First-principles data

[PET-OMAD-S (machine-learned potential)] YLu₃Ni₄Sb₄ in P-43m: polycrystalline shear wave velocity = 2.441 km s⁻¹, Debye temperature derived from elastic moduli = 297.9 K